Computed values

DD-RSH-CAM predicts that substitutional Gd on the Ge site in alpha-quartz GeO2 has a closest gadolinium–oxygen distance, charge state +3 of 1.99 Å, a displacement of Gd from the lattice site in charge state +3 of 2.09 Å, a closest gadolinium–oxygen distance, charge state +2 of 2.06 Å, a displacement of Gd from the lattice site in charge state +2 of 1.25 Å, a closest gadolinium–oxygen distance, charge state 0 of 2.08 Å and a displacement of Gd from the lattice site in charge state 0 of 0.54 Å.
HSE06 predicts that substitutional Gd on the Y site in YAG (Y3Al5O12) (remark: this charge state isn't settled) has a closest gadolinium–oxygen distance, charge state +2 of 2.30 Å, a displacement of Gd from the lattice site in charge state +2 of 0.24 Å, a closest gadolinium–oxygen distance, charge state 0 of 2.34 Å, a displacement of Gd from the lattice site in charge state 0 of 0.00 Å, a closest gadolinium–oxygen distance, charge state -1 of 2.37 Å and a displacement of Gd from the lattice site in charge state -1 of 0.01 Å.
r²SCAN predicts that substitutional Gd on the Li site in rhombohedral LiNbO3 (No. 161) has a closest gadolinium–oxygen distance, charge state +2 of 2.18 Å and a displacement of Gd from the lattice site in charge state +2 of 0.42 Å.
DD-RSH-CAM predicts that Gd on Al's site in MgAl2O4 spinel (Fd-3m) (remark: this charge state isn't settled) has a closest gadolinium–oxygen distance, charge state +2 of 2.11 Å and a displacement of Gd from the lattice site in charge state +2 of 0.40 Å.